Computed values

crystal & case & theory & remark & result \\
\hline
SiH2(NHtBu)2 adsorbed on 4H-SiC(0001), with one H on each top Si atom & molecular adsorbate, areal density 0.64 nm⁻² & ωB97M-V//r2SCAN+rVV10 & not checked against measurements & energy of adsorption, negative when adsorption is favorable -0.64 eV \\
W(CO)$_6$ on fluorinated anatase TiO$_2$(101) (5.2 terminal and 5.2 bridging F per nm²) & molecular adsorbate, areal density 0.86 nm⁻² & rev-vdW-DF2//r2SCAN+rVV10 & not checked against measurements; the gap nearly closes, so it's sensitive to the cell and method & energy of adsorption, negative when adsorption is favorable -0.36 eV \\
IrF$_6$ adsorbed on Ir(211) with an H precoverage of 5.5 nm⁻² & in-plane cell area 1.09 nm² & rev-vdW-DF2 & this method missed its lab check on clean surfaces & E$_{ad}$ (negative = bound) -2.06 eV \\
H$_2$O* on C$_2$H$_5$-precovered Ru(0001), 5.9 C$_2$H$_5$ nm⁻² & in-plane cell area 1.02 nm² & r2SCAN+rVV10//rev-vdW-DF2 & the same calculation in rev-vdW-DF2 missed its lab check on clean surfaces & E$_{ad}$ (negative = bound) -0.24 eV \\
adsorbed NbF$_5$ on the Si-terminated (10$\bar{1}$2) surface of NbSi$_2$ at a preadsorbed Si coverage of 13.7 atoms nm⁻² & in-plane cell area 1.53 nm² & optB88-vdW//rev-vdW-DF2 & the same calculation in rev-vdW-DF2 missed its lab check on clean surfaces; a ligand has nearly left the adsorbed molecule; the layer has a lower arrangement that the search missed & E$_{ad}$ (negative = bound) -0.96 eV; adsorption energy penalty vs. the clean surface (positive = weaker binding) -0.18 eV \\
GaEt3 adsorbed on Ge(100)-(2×1), with one Cl on each dimer atom & molecular adsorbate, areal density 0.78 nm⁻² & rev-vdW-DF2//r2SCAN+rVV10 & not checked against measurements; at best metastable, as a reacted form is lower in r2SCAN+rVV10 & energy of adsorption, negative when adsorption is favorable -0.47 eV \\
ZnEt2 adsorbed on AlN(0001), with three F for every four top Al atoms & coverage 1.00 per nm², intact & HSE06-D3//r2SCAN+rVV10 & not checked against measurements; the slab has an unscreened polarization field; at best metastable, as a reacted form is lower in r2SCAN+rVV10; a bond of the surface opens & energy of adsorption, negative when adsorption is favorable -2.65 eV \\
WOF$_4$ adsorbed on the W-precovered (18.5 nm⁻²), Si-terminated (112) surface of tetragonal WSi$_2$ & in-plane cell area 1.24 nm² & rev-vdW-DF2 & this method missed its lab check on clean surfaces; an adsorbed state may be short-lived; it may split as it lands; the layer is metastable & E$_{ad}$ (negative = bound) -5.42 eV \\